First-principles data

According to BLYP, TaIrSi (F-43m, No. 216) has a polycrystalline shear modulus in the Voigt-Reuss-Hill approximation of 79.46 GPa, a Hill-averaged Young's modulus of 210.3 GPa, a second-order elastic constant C11 of 275.8 GPa, a second-order elastic constant C12 of 160.3 GPa and a second-order elastic constant C44 of 98.43 GPa.
According to rev-vdW-DF2, Ag2CuAl (P4/mmm, No. 123) has a calculated band-gap energy of 0.00 eV.
According to HSE, GaAl2BAs4 (Pm) has a calculated minimum direct energy gap of 1.475 eV.
At the SevenNet-0 (machine-learned potential) level, Sc2TlO4F (C2/m, No. 12) shows an E_form of -2.56 eV per atom.
At the HISS+SOC level, Hf3MoCN3 (Amm2, No. 38) shows a calculated band-gap energy of 0.00 eV.
According to GGA-PBEsol, HfNi4Cu (F-43m, No. 216) has a density of states within about 0.2 eV of the Fermi energy of 0.638 states/eV per atom, a polycrystalline shear modulus in the Voigt-Reuss-Hill approximation of 95.76 GPa, a Hill-averaged Young's modulus of 248.8 GPa, a second-order elastic constant C11 of 315.3 GPa, a second-order elastic constant C12 of 151.7 GPa and a second-order elastic constant C44 of 106.4 GPa.
At the HSE level, Ti3Ag4 (I4/mmm, No. 139) shows a density of states within about 0.2 eV of the Fermi energy of 0.353 states/eV per atom, a spin polarisation near the Fermi level of 0.78 % and a maximum site-projected spin moment of 0.859 Bohr magnetons.
According to SevenNet-l3i5 (machine-learned potential), BaSr2CaS4 (Cmmm, No. 65) has a volume of 28.1 A^3/atom.
According to r2SCAN+rVV10, Ni3Cu (I4/mmm, No. 139) has a magnetic moment of 0.47 μB/atom.
At the GGA-PBEsol level, CuCo5 (P-62m, No. 189) shows a volume of 10.5 A^3/atom.
At the HSE level, Ba2Mg2Bi2O (P6_3/mmc, No. 194) shows a calculated minimum direct energy gap of 1.343 eV.
According to rev-vdW-DF2, LaCr2Ge2C (P4/mmm) has a density of states within about 0.4 eV of the Fermi energy of 0.700 states/eV per atom, a spin polarisation near the Fermi level of 4.49 % and a maximum site-projected spin moment of 1.382 Bohr magnetons.
At the PET-MAD-S 1.6 (machine-learned potential) level, Ba2AuP (Fm-3m, No. 225) shows a bulk elastic modulus of 42 GPa.
According to HSE, MgCd7C4 (P-43m, No. 215) has a volume of 16.0 A^3/atom.
At the HSE12s+SOC level, LaZrCo2Si2 (P-3m1, No. 164) (-3% biaxial strain in the (0001) plane) shows a volume of 17.7 A^3/atom.
According to HSE, BaLa2Cd (P4mm, No. 99) (remark: doubtful) has a mean carrier speed at the Fermi energy of 2.570 10⁵ m/s.